Simulation summary

Compound  Case  Theory  Remark  ΔEB(O 1s, initial state) with respect to the pristine-film O average [eV]  Initial-state ΔBE(O 1s) vs. the same atom without the defect [eV]
amorphous InGaZnO4 of low density (4.75 g/cm³)  O atom (bonded to 2 In and 1 Zn; 2.95 Å from the defect) at interstitial H (charge +1; as a hydroxyl; nearest metals Ga at 2.4 Å, Zn at 2.6 Å, Ga at 3.2 Å, In at 3.2 Å and Ga at 3.4 Å)  r2SCAN meta-GGA  not checked against measurements; a learned potential made the glass; includes a lasting rearrangement of the glass; without the cell's charged background, about 0.2 eV higher per unit of positive charge; with the core hole its sign may differ  -0.47  0.10